Calculations on a sheet of shcherbinaite (vanadium pentoxide) (1-layer-thick film) with r2SCAN+rVV10 yield an ionisation energy of 9.17 eV.
With HSE06@PBE, we obtain for a sheet of In₅GaSe₆ (space group Cm) (1-layer-thick film) (remark: doubtful) an ionisation energy of 6.26 eV.
Calculations on the In₂GaSb₂As (100) surface (space group Imm2) (8.8 Å thick) with LDA yield an ionisation energy of 4.69 eV.
Calculations on the (100) surface of rutile GeO2 (space group P42/mnm) (11.1 Å film) with PBE yield an ionisation energy of 8.32 eV.
Calculations on the β-germanium telluride (100) surface (6.0 Å thick) with PBEsol (remark: doubtful: the cells may differ in a second way, such as a distortion that only some of them made, so their differences needn't come from the stated change) yield an ionisation energy of 4.04 eV.
With PBE+D3(BJ), we obtain for a sheet of AlIn2GaSe4 (remark: doubtful) an ionisation energy of 5.97 eV.
With r2SCAN+rVV10, we obtain for a sheet of Bi4Sb2STe8 (space group C2/m) (1 layer) an ionisation energy of 5.35 eV.
With HSE06, we obtain for a sheet of antimony telluride (Sb₂Te₃) (space group R3̄m) (1-layer-thick film) an ionisation energy of 5.12 eV.
With HSE06@PBE, we obtain for the (0001) surface of CO2 (space group P3221) (7.7 Å film) an ionisation energy of 10.64 eV.
With LDA, we obtain for a sheet of SnHfO₃ (space group R3̄) (1-layer-thick film) an ionisation energy of 5.55 eV.
Calculations on the silicon-I (110) surface (7.7 Å layer with hydrogen surface passivation) with PBEsol yield an ionisation energy of 4.73 eV.
Experiment gives SnS (Pnma) an ionisation energy of 4.71 eV (single crystal, 300 K, XPS). With PBE, we obtain for the alpha-tin monosulfide (010) surface (space group Pnma) (4.0 Å thick) an ionisation energy of 5.06 eV.
Calculations on a sheet of CdZnP₂S₆ (space group C2) (1-layer-thick film) with PBE+D3(BJ) yield an ionisation energy of 6.14 eV.
Calculations on the PbSnTe₂ (112̄0) surface (space group R3̄m) (4.5 Å thick) with PBEsol yield an ionisation energy of 4.54 eV.
Experimentally, GaSb (F-43m) has an ionisation energy of 4.8 eV (photoemission threshold). Calculations on the wurtzite gallium antimonide (101̄0) surface (space group P6₃mc) (7.5 Å thick) with PBEsol yield an ionisation energy of 4.55 eV.
With PBEsol, we obtain for the Sr₂ZrTiO₆ (100) surface (space group I4/m) (5.6 Å thick) an ionisation energy of 5.44 eV.